{"formula": "trigonal Al₂B₂Na₂O₇", "sg": "P3̄1c, trigonal", "xc": "r2SCAN meta-GGA", "calculated minimum direct energy gap [eV]": 5.06}